compound	space group	system	method	remark	result
NiCo₅HfGe₆	Cmm2	P = 5 GPa	r²SCAN	doubtful: the cells may be in different spin or electronic states, so their differences needn't come from the stated change	volume strain εV -3.447 %
4H hexagonal Ag	-	-	GGA-PBE	-	density of electronic states g(E) within roughly 0.2 eV on either side of the Fermi level 0.278 states/eV per atom; avg. Fermi velocity vF 13.64 10⁵ m/s